Computed values

compound	symmetry	system	theory	remark	result
ZrIn3	I4/mmm	interstitial H	r2SCAN meta-GGA	-	E_b of one added H atom -0.31 eV; relaxation volume of one H interstitial 2.9 Å3; change in the cell's net magnetic moment due to a single hydrogen interstitial 0.00 μ_B
BeScAlO4	Pnma	-	DD-RSH-CAM	-	computed band gap 8.86 eV
MnRhPdGa	I-4m2	-	r2SCAN meta-GGA	-	magnetic moment per atom 0.00 Bohr magnetons per atom
Ta12C7	P31m	-	r2SCAN meta-GGA	-	shear modulus G 121 GPa; E 315 GPa
CuInTiS3	Cmcm	-	r2SCAN+rVV10	-	incompressibility 46 GPa
LaPd2Sn	Pmma	(001) slab	RPBE	-	C adsorption energy (RPBE) 3.47 eV; RPBE E_ad(CH3) 1.00 eV; difference in adsorption energy (C minus CH3) calculated with the RPBE functional 2.47 eV
P2O5	P321	(0001) surface, another cut	r2SCAN meta-GGA	may be polar	surface energy 2.48 J m⁻²
Hf12N13	P31m	-	r2SCAN meta-GGA	-	formation energy from the elements -1.90 eV/atom